[r²SCAN] β-Ta in P42/mnm: average Bader volume per Ta atom = 18.4 Å3
[r2SCAN+rVV10] C14H14Cu2I2N4 in C2/c: average Bader volume per Cu atom = 13.8 Å3, average Bader volume per C atom = 9.8 Å3, average Bader volume per N atom = 13.5 Å3, average Bader volume per H atom = 6.7 Å3, average Bader volume per I atom = 48.7 Å3
[r2SCAN+U] CaLaCoO4 in I4mm: average Bader volume per Ca atom = 11.7 Å3, average Bader volume per La atom = 17.3 Å3, average Bader volume per Co atom = 6.9 Å3, average Bader volume per O atom = 12.2 Å3
[r²SCAN] La2YNi2 in No. 65: average Bader volume per La atom = 25.9 Å3, average Bader volume per Y atom = 30.9 Å3, average Bader volume per Ni atom = 21.2 Å3
[r²SCAN] Ti2Nb2In in C2/m: average Bader volume per Ti atom = 13.6 Å3, average Bader volume per Nb atom = 20.2 Å3, average Bader volume per In atom = 24.8 Å3
[r²SCAN] La4FeSn in No. 71: average Bader volume per La atom = 28.6 Å3, average Bader volume per Fe atom = 23.0 Å3, average Bader volume per Sn atom = 44.7 Å3
[r²SCAN] Y2Pd3AgGe4 in P-4m2: average Bader volume per Y atom = 16.3 Å3, average Bader volume per Pd atom = 20.7 Å3, average Bader volume per Ag atom = 18.9 Å3, average Bader volume per Ge atom = 18.2 Å3
[r2SCAN+U] FeSbO2 in R-3m: average Bader volume per Fe atom = 8.4 Å3, average Bader volume per Sb atom = 21.2 Å3, average Bader volume per O atom = 12.7 Å3
[r²SCAN] SrRhAl9 in No. 194: average Bader volume per Sr atom = 19.6 Å3, average Bader volume per Rh atom = 36.7 Å3, average Bader volume per Al atom = 16.3 Å3
[r²SCAN] Y6GaAl5 in Cmmm: average Bader volume per Y atom = 17.6 Å3, average Bader volume per Ga atom = 28.4 Å3, average Bader volume per Al atom = 28.9 Å3
[r²SCAN] NiInTaSe3 in No. 11: average Bader volume per Ni atom = 12.5 Å3, average Bader volume per In atom = 28.7 Å3, average Bader volume per Ta atom = 13.4 Å3, average Bader volume per Se atom = 27.2 Å3
[r²SCAN] BaLaMg4Pt2 in No. 38: average Bader volume per Ba atom = 28.5 Å3, average Bader volume per La atom = 27.8 Å3, average Bader volume per Mg atom = 13.0 Å3, average Bader volume per Pt atom = 45.0 Å3
[r²SCAN] Ni5AuGa4 in P4/mmm: average Bader volume per Ni atom = 11.7 Å3, average Bader volume per Au atom = 17.6 Å3, average Bader volume per Ga atom = 11.7 Å3
[r²SCAN] Sc2MgIn in No. 63: average Bader volume per Sc atom = 15.3 Å3, average Bader volume per Mg atom = 15.8 Å3, average Bader volume per In atom = 43.4 Å3
[r²SCAN] Pt2CuGe in No. 63: average Bader volume per Pt atom = 18.7 Å3, average Bader volume per Cu atom = 10.7 Å3, average Bader volume per Ge atom = 12.5 Å3
[r²SCAN] Y3Cu2Si3 in No. 63: average Bader volume per Y atom = 16.0 Å3, average Bader volume per Cu atom = 18.3 Å3, average Bader volume per Si atom = 24.1 Å3
[r2SCAN+rVV10] C2H10Cl2N2 in No. 14: average Bader volume per C atom = 8.0 Å3, average Bader volume per H atom = 3.8 Å3, average Bader volume per N atom = 13.2 Å3, average Bader volume per Cl atom = 32.8 Å3
[r²SCAN] LiSr2CuN2 in No. 136: average Bader volume per Li atom = 4.0 Å3, average Bader volume per Sr atom = 19.2 Å3, average Bader volume per Cu atom = 22.3 Å3, average Bader volume per N atom = 20.5 Å3
[r²SCAN] Nb5VMo6 in No. 71: average Bader volume per Nb atom = 14.9 Å3, average Bader volume per V atom = 11.5 Å3, average Bader volume per Mo atom = 18.2 Å3
[r²SCAN] Ir2B3 in No. 12: average Bader volume per Ir atom = 16.0 Å3, average Bader volume per B atom = 6.1 Å3
[r²SCAN] Pu2Pt2Sn in No. 127: average Bader volume per Pu atom = 20.1 Å3, average Bader volume per Pt atom = 23.8 Å3, average Bader volume per Sn atom = 25.7 Å3
[r2SCAN+rVV10] C8H10Br3Cu2NO2 in No. 2: average Bader volume per N atom = 10.9 Å3, average Bader volume per H atom = 5.9 Å3, average Bader volume per Cu atom = 14.7 Å3, average Bader volume per C atom = 9.4 Å3, average Bader volume per O atom = 15.1 Å3, average Bader volume per Br atom = 35.5 Å3
[r²SCAN] Ti2TaPt3 in Imma: average Bader volume per Ti atom = 9.8 Å3, average Bader volume per Ta atom = 13.7 Å3, average Bader volume per Pt atom = 20.1 Å3
[r²SCAN] HfPt2Cu in Pmmn: average Bader volume per Hf atom = 11.8 Å3, average Bader volume per Pt atom = 19.2 Å3, average Bader volume per Cu atom = 11.7 Å3
[r²SCAN] YAu4ZnAl2 in No. 166: average Bader volume per Y atom = 15.3 Å3, average Bader volume per Au atom = 25.5 Å3, average Bader volume per Zn atom = 11.0 Å3, average Bader volume per Al atom = 8.6 Å3
[r²SCAN] Mg2CoRhAs2 in No. 72: average Bader volume per Mg atom = 6.1 Å3, average Bader volume per Co atom = 12.9 Å3, average Bader volume per Rh atom = 19.2 Å3, average Bader volume per As atom = 26.5 Å3
[r²SCAN] Ba2Ag12Sb7 in No. 147: average Bader volume per Ba atom = 27.6 Å3, average Bader volume per Ag atom = 20.7 Å3, average Bader volume per Sb atom = 28.4 Å3
[r2SCAN+rVV10] C12H12CoN8 in No. 14: average Bader volume per Co atom = 9.3 Å3, average Bader volume per C atom = 10.5 Å3, average Bader volume per N atom = 13.0 Å3, average Bader volume per H atom = 4.9 Å3
[r²SCAN] Ta2MnCo9 in No. 123: average Bader volume per Ta atom = 12.4 Å3, average Bader volume per Mn atom = 10.6 Å3, average Bader volume per Co atom = 11.9 Å3
[r2SCAN+rVV10] Ta2IrSe6 in No. 12: average Bader volume per Ir atom = 16.9 Å3, average Bader volume per Ta atom = 13.1 Å3, average Bader volume per Se atom = 26.3 Å3
[r²SCAN] KAgZrSeS2 in No. 11: average Bader volume per K atom = 21.4 Å3, average Bader volume per Ag atom = 19.1 Å3, average Bader volume per Zr atom = 12.8 Å3, average Bader volume per Se atom = 33.8 Å3, average Bader volume per S atom = 29.5 Å3
[r²SCAN] NbCuSi2 in No. 129: average Bader volume per Nb atom = 13.9 Å3, average Bader volume per Cu atom = 11.7 Å3, average Bader volume per Si atom = 15.1 Å3